compound & symmetry & case & functional & result \\
\hline
TaPd & P4/nmm & +1.5% biaxial strain in the (001) plane & DFT (r2SCAN) & lattice parameter a 3.341 Å; lattice parameter c 5.974 Å; ρ 14.31 g/cm3; avg. NN distance r$_{NN}$ 2.718 Å; shortest Pd nearest-neighbour distance 2.718 Å; longest Pd bond length in the first coordination shell 3.341 Å \\
rhombohedral Hf$_{2}$GaC & R3m, No. 160 & at 2 GPa & DFT (r2SCAN) & lattice parameter a 3.252 Å; lattice parameter c 21.02 Å; ρ 11.35 g/cm3; avg. NN distance r$_{NN}$ 2.419 Å; shortest Hf nearest-neighbour distance 2.235 Å; longest Hf bond length in the first coordination shell 2.274 Å \\